Calculated properties

ZnSiN2 [P-6m2], at 12 GPa
functional: r2SCAN+D3(BJ)
relative volume change: -8.049 %

CsLiSe₂ [P6₃/mmc]
functional: PBE+D4
remark: doubtful: it includes the strain energy of another functional's geometry
heat of formation: -0.58 eV atom⁻¹

KNaCl2 [P-3m1]
functional: TASK
orientationally averaged effective hole mass (harmonic average): 2.028 m_0

Ta₂TiVC₄ [C2/m], +2% strain applied along the [010] axis
functional: PBEsol
cell volume per atom: 10.3 Å³ per atom

CsCl-type TmCd [Pm3̄m]
functional: r2SCAN
remark: without LO-TO splitting
ω_max(Γ): 111 cm-1

PbHgSe₂ [P4̄m2]
functional: MS2
cell volume per atom: 34.1 Å³ per atom

MoO₂ (molybdenum(IV) oxide) [P4₂/mnm], in the VO₂ lattice
functional: TPSS
calculated band-gap energy: 0.00 eV

Au₆GaAlH₁₂ [R3̄m], at a pressure of 3 GPa
functional: rev-vdW-DF2
lattice constant a: 6.386 Å
c-axis length: 20.46 Å
mass density: 8.897 g/cm^3
mean nearest-neighbour distance: 1.854 Å
minimum first-shell distance around Ga: 2.358 Å
distance from gallium to the furthest atom in its first coordination sphere: 2.447 Å

InAlGa₂N₃P [Pm], (001) biaxial strain, ε = -2%
functional: HSEsol
calculated minimum direct band gap: 0.490 eV

BiSc₂GaN₄ [C2/m]
functional: PBE
remark: doubtful: it includes the strain energy of another functional's geometry
heat of formation: -0.58 eV atom⁻¹

GaAl3PAs3 [R3m], +2% biaxial strain in the (0001) plane
functional: GFN1-xTB (tight binding)
cell volume per atom: 22.7 Å³ per atom

InHg₃O₂ [Pmma]
functional: PBE
heat of formation: -0.19 eV atom⁻¹